Computed values

tetrafluorobenzene (C6H2F4) in P21/c, No. 14, at 8 GPa
functional: PET-OMat-S+D3(BJ) (machine-learned potential)
remark: without LO-TO splitting
top optical phonon: 3301 cm⁻¹